{"formula": "non-crystalline In–Ga–Zn oxide with [In]:[Ga]:[Zn] = 3:1:1", "case": "Ga atom (with a share of the trapped electrons; neighbours O at 1.87, 1.94 and 2.11 Å; nearest metal Zn at 2.33 Å; 1.09 Å from the defect) at an O vacancy holding one H (charge -1; as H on metal; the missing O was bonded to 2 In and 1 Zn; nearest metals Ga at 1.1 Å, Zn at 1.8 Å, Zn at 2.0 Å, In at 3.3 Å and Zn at 3.4 Å)", "xc": "r2SCAN ΔSCF", "remark": "not checked against measurements; a learned potential made the glass; it may ionize in a larger cell; metals trap two of the electrons, and in HSE06 such forms are almost never as stable as charge +1; without the cell's charged background, about 0.2 eV higher per unit of positive charge", "ΔBE(Ga 2p) relative to the Ga mean in the defect-free film [eV]": -0.30}
{"formula": "amorphous In-Ga-Zn oxide (In:Ga:Zn = 2:1:1)", "case": "Ga atom (with a share of the trapped electrons; neighbours O at 1.91, 1.94 and 2.02 Å; nearest metal Zn at 2.48 Å; 1.62 Å from the defect) at an O vacancy (charge 0; the missing O was bonded to 1 Ga and 2 Zn; nearest metals Ga at 1.6 Å, Zn at 1.6 Å, Zn at 2.8 Å, Zn at 3.0 Å and Zn at 3.3 Å)", "xc": "LAK ΔSCF on r2SCAN geometries", "remark": "not checked against measurements; a learned potential made the glass", "ΔBE(Ga 2p) relative to the Ga mean in the defect-free film [eV]": -0.31}
{"formula": "amorphous Ga-Zn oxide (Ga:Zn = 1:1)", "case": "Ga atom (with a share of the trapped electrons; neighbours O at 1.87, 1.90 and 1.94 Å; nearest metal Ga at 2.38 Å; 2.24 Å from the defect) at interstitial H (charge -1; as a hydroxyl; nearest metals Ga at 2.2 Å, Ga at 2.4 Å, Zn at 2.4 Å, Zn at 2.6 Å and Zn at 2.7 Å)", "xc": "r2SCAN ΔSCF", "remark": "not checked against measurements; a learned potential made the glass; metals trap two of the electrons, and in HSE06 such forms are almost never as stable as charge +1; includes a lasting rearrangement of the glass; without the cell's charged background, about 0.2 eV higher per unit of positive charge", "ΔBE(Ga 2p) relative to the Ga mean in the defect-free film [eV]": -0.19}
{"formula": "amorphous InGaZnO4 of low density (4.75 g/cm³)", "case": "nearest metal to an H on metal at an O vacancy holding two H (charge 0)", "xc": "HSE06 ΔSCF on r2SCAN geometries", "remark": "not checked against measurements; a learned potential made the glass", "mean Ga 2p core-level binding-energy shift over 6 Ga sites (relative to the Ga mean in the defect-free film) [eV]": -0.04, "minimum Ga 2p core-level binding-energy shift over 6 Ga sites (relative to the Ga mean in the defect-free film) [eV]": -0.25, "highest gallium 2p binding-energy shift among the 6 sites occupied by gallium, with that element's mean in the defect-free film taken as zero [eV]": 0.30, "1σ spread of the Ga 2p core-level binding-energy shift over 6 sites where that atom is Ga [eV]": 0.21, "mean In 3d core-level binding-energy shift over 5 In sites (relative to the In mean in the defect-free film) [eV]": 0.07, "minimum In 3d core-level binding-energy shift over 5 In sites (relative to the In mean in the defect-free film) [eV]": -0.16}
{"formula": "beta-gallium sesquioxide", "case": "point defect Be_Ga, charge -1, on the Ga site with 4 O at 1.84 to 1.87 Å, atom: Ga with 4 O at 1.83 to 1.87 Å, 2.9 Å from the defect", "xc": "HSE06 ΔSCF on r2SCAN geometries", "remark": "such values missed their lab check, which had only other elements", "Ga 2p core-level shift relative to the same site in the perfect crystal [eV]": -0.42, "ΔEB(Ga 2p) relative to the perfect-crystal Ga site average [eV]": -0.38}
{"formula": "slab of GaN with SiO2-covered polar faces", "case": "Ga atom (bonded to 1 H at 1.54 Å and 3 O at 1.87 to 1.92 Å; bonded to the added H; 2.2 Å into the amorphous SiO2 from the interface at the N face (000-1) of GaN) at interstitial H (charge -1; 3.7 Å into the amorphous SiO2 from the interface at the N face (000-1) of GaN) in a stack", "xc": "HSE06 ΔSCF", "remark": "atoms' shifts narrowly missed their lab check; one small model of the interface; includes this model's interface dipole; not converged with the cell's size", "Ga 2p CLS vs. the mean BE in the defect-free GaN interior [eV]": -0.70}
{"formula": "non-crystalline In–Ga–Zn oxide with [In]:[Ga]:[Zn] = 1:1:2", "case": "Ga atom (with a share of the trapped electrons; neighbours O at 1.88, 1.88 and 1.93 Å; nearest metal Ga at 2.68 Å; 1.57 Å from the defect) at an O vacancy (charge 0; the missing O was bonded to 2 Ga and 1 Zn; nearest metals Ga at 1.6 Å, Ga at 1.6 Å, Zn at 2.4 Å, Zn at 3.2 Å and Zn at 3.6 Å)", "xc": "LAK ΔSCF on r2SCAN geometries", "remark": "not checked against measurements; a learned potential made the glass", "ΔBE(Ga 2p) relative to the Ga mean in the defect-free film [eV]": -0.41}
{"formula": "amorphous In-Ga-Zn oxide (In:Ga:Zn = 2:3:1)", "case": "Ga atom (neighbours O at 1.84, 1.86, 1.89 and 1.95 Å; nearest metal Zn at 2.83 Å), defect-free, quenched sample 2", "xc": "LAK ΔSCF on r2SCAN geometries", "remark": "not checked against measurements; a learned potential made the glass", "ΔBE(Ga 2p) relative to the Ga mean in the defect-free film [eV]": 0.48}
{"formula": "a-GaZnO (Ga:Zn = 2:1)", "case": "Ga atom (with a share of the trapped electrons; neighbours O at 1.94, 1.94 and 2.23 Å; H at 1.76 Å; nearest metal Ga at 2.50 Å; 1.74 Å from the defect) at an O vacancy holding one H (charge -1; as H on metal; the missing O was bonded to 2 Ga and 2 Zn; nearest metals Ga at 1.1 Å, Ga at 1.7 Å, Zn at 2.5 Å, Ga at 3.2 Å and Zn at 3.4 Å)", "xc": "r2SCAN ΔSCF", "remark": "not checked against measurements; a learned potential made the glass; metals trap two of the electrons, and in HSE06 such forms are almost never as stable as charge +1; includes a lasting rearrangement of the glass; without the cell's charged background, about 0.2 eV higher per unit of positive charge", "ΔBE(Ga 2p) relative to the Ga mean in the defect-free film [eV]": -0.44}
{"formula": "amorphous In-Ga oxide (In:Ga = 1:1)", "case": "Ga atom (neighbours O at 1.84, 1.85 and 1.85 Å; H at 1.61 Å; nearest metal Ga at 3.02 Å; 1.61 Å from the defect) at an O vacancy holding two H (charge 0; as two H on metals; the missing O was bonded to 2 In and 1 Ga; nearest metals Ga at 1.9 Å, In at 2.1 Å, In at 2.2 Å, Ga at 3.6 Å and In at 3.7 Å)", "xc": "r2SCAN ΔSCF", "remark": "not checked against measurements; a learned potential made the glass", "ΔBE(Ga 2p) relative to the Ga mean in the defect-free film [eV]": 0.00}
{"formula": "bilayer of a-Al2O3 on top of a-InGaZnO4", "case": "Ga atom (bonded to 4 O at 1.81 to 1.92 Å; 3.4 Å into the amorphous InGaZnO4 from the interface) in a stack", "xc": "r2SCAN ΔSCF on HSE06 geometries", "remark": "atoms' shifts narrowly missed their lab check; one small model of the interface", "Ga 2p BE shift (reference: mean peak position inside the amorphous InGaZnO4 film) [eV]": -0.16}
{"formula": "a-InGaO (In:Ga = 1:5)", "case": "Ga atom (neighbours O at 1.82, 1.87, 1.90 and 1.92 Å; nearest metal Ga at 2.80 Å; 2.12 Å from the defect) at an O vacancy (charge +2; the missing O was bonded to 3 Ga; nearest metals Ga at 1.7 Å, Ga at 2.1 Å, Ga at 2.2 Å, Ga at 2.4 Å and Ga at 3.2 Å)", "xc": "HSE06 ΔSCF on r2SCAN geometries", "remark": "not checked against measurements; a learned potential made the glass; without the cell's charged background, about 0.2 eV higher per unit of positive charge", "ΔBE(Ga 2p) relative to the Ga mean in the defect-free film [eV]": 0.92}
{"formula": "amorphous In-Ga-Zn oxide (In:Ga:Zn = 2:1:2)", "case": "Ga atom (neighbours O at 1.85, 1.91, 1.94 and 1.96 Å; H at 1.69 Å; nearest metal Ga at 2.85 Å; 1.69 Å from the defect) at interstitial H (charge -1; as H on metal; nearest metals Ga at 1.7 Å, In at 1.9 Å, In at 3.0 Å, Ga at 3.0 Å and In at 3.2 Å)", "xc": "r2SCAN ΔSCF", "remark": "not checked against measurements; a learned potential made the glass; usually not the lowest form at this charge; without the cell's charged background, about 0.2 eV higher per unit of positive charge", "ΔBE(Ga 2p) relative to the Ga mean in the defect-free film [eV]": -0.36}
{"formula": "a-GaZnO (Ga:Zn = 1:2)", "case": "Ga atom (neighbours O at 1.92, 1.93, 1.95 and 1.97 Å; H at 1.68 Å; nearest metal Zn at 2.96 Å; 1.68 Å from the defect) at an O vacancy holding one H (charge +1; as H on metal; the missing O was bonded to 1 Ga and 3 Zn; nearest metals Ga at 1.8 Å, Zn at 1.9 Å, Zn at 2.4 Å, Zn at 3.0 Å and Zn at 3.2 Å)", "xc": "HSE06 ΔSCF on r2SCAN geometries", "remark": "not checked against measurements; a learned potential made the glass; without the cell's charged background, about 0.2 eV higher per unit of positive charge", "ΔBE(Ga 2p) relative to the Ga mean in the defect-free film [eV]": -0.01}
{"formula": "non-crystalline In–Ga–Zn oxide with [In]:[Ga]:[Zn] = 4:1:1", "case": "Ga atom (with a share of the trapped electrons; neighbours O at 1.81, 1.87 and 1.93 Å; nearest metal In at 2.90 Å; 1.49 Å from the defect) at an O vacancy (charge 0; the missing O was bonded to 3 In and 1 Ga; nearest metals Ga at 1.5 Å, In at 1.8 Å, In at 2.3 Å, In at 2.8 Å and In at 3.8 Å)", "xc": "HSE06 ΔSCF on r2SCAN geometries", "remark": "not checked against measurements; a learned potential made the glass", "ΔBE(Ga 2p) relative to the Ga mean in the defect-free film [eV]": -0.22}
{"formula": "amorphous In-Ga oxide (In:Ga = 3:1)", "case": "metal with a share of the trapped electrons at an O vacancy holding one H (charge -1; with two electrons trapped on metals)", "xc": "LAK ΔSCF on r2SCAN geometries", "remark": "not checked against measurements; a learned potential made the glass; without the cell's charged background, about 0.2 eV higher per unit of positive charge; most sites may ionize in a larger cell; most sites are probably less stable than at charge +1", "mean Ga 2p core-level binding-energy shift over 6 Ga sites (relative to the Ga mean in the defect-free film) [eV]": -0.48, "minimum Ga 2p core-level binding-energy shift over 6 Ga sites (relative to the Ga mean in the defect-free film) [eV]": -0.79, "highest gallium 2p binding-energy shift among the 6 sites occupied by gallium, with that element's mean in the defect-free film taken as zero [eV]": -0.10}